Computed values

| compound | space group | case | method | remark | result |
|---|---|---|---|---|---|
| wurtzite AlN | P63mc, #186 | Sc_Al-Ca_Al pair, charge +1, spin 1, about Cs symmetry, nucleus: N with 4 Al at 1.85 to 1.90 Å, 2.8 Å from the atom with the most spin, mean of 2 alike | r2SCAN on HSE06 geometries | in a test radical the isotropic part was over 25% off the all-electron value | isotropic hyperfine parameter A_iso of ¹⁴N 2.19 MHz; ¹⁴N anisotropic hyperfine constant b (A∥ = a + 2b) 1.80 MHz |
| hexagonal GaN | - | H_i-As_N pair, charge 0, spin 1/2, about Cs symmetry, nucleus: N with 4 Ga at 1.94 to 1.95 Å, 4.82 Å from the atom with the most spin, mean of 2 alike | PBEsol on HSE06 geometries | this charge is never the stable one | isotropic hyperfine parameter A_iso of ¹⁴N 6.05 MHz; ¹⁴N anisotropic hyperfine constant b (A∥ = a + 2b) 0.18 MHz; ¹⁴N quadrupole coupling constant e²qQ/h -0.11 MHz; N↑ − N↓ in the atom's Voronoi cell 0.007 electrons |